Simulation summary

| compound | symmetry | system | method | result |
|---|---|---|---|---|
| molybdenum trioxide | - | two-dimensional crystal, +1.5% equibiaxial in-plane strain | DFT-PBEsol | mean nearest-neighbour distance 1.763 angstrom; z_max − z_min of the atomic positions 6.175 angstrom; shortest Mo–neighbor distance in the first coordination shell 1.673 angstrom |
| Ga3NPAs | P3m1 | +3.6% biaxial strain in the (11-20) plane, other dimensions held | DFT-PBEsol | mean nearest-neighbour distance 2.213 angstrom; shortest Ga–neighbor distance in the first coordination shell 1.984 angstrom; longest center-to-vertex distance in the Ga coordination polyhedron 2.552 angstrom |